First-principles data

Task: estimate the r2SCAN+rVV10 result for NbMo3SSe7 (space group P3m1, trigonal) (biaxially strained by -0.8% in the (0001) plane).
Answer: density of states within about 0.4 eV of the Fermi level 0.222 states/eV per atom, energy relative to the unstrained cell 1.881 meV/atom and mean in-plane stress, positive in tension -1.839 GPa

Q: What does SCAN give for BiSbS3 (space group C2/m, monoclinic) (remark: doubtful: it includes the strain energy of another functional's geometry)?
A: The energy of formation is -0.26 eV/atom.

Task: estimate the vdW-DF result for Ca2HfNbSe6 (space group P4/mmm, tetragonal).
Answer: density of states within about 0.2 eV of the Fermi level 0.339 states/eV per atom

Task: estimate the DFT-HSE06 result for ordered Mg0.25Hg0.75S (space group R3m, rhombohedral) (+2% strain applied along the [1-100] axis).
Answer: lattice constant a 4.203 Å, lattice constant c 40.32 Å, density 6.184 g/cm³, mean distance to the nearest neighbour 2.525 Å, shortest distance from S to its first shell of neighbours 2.452 Å and longest distance from S to its first shell of neighbours 2.571 Å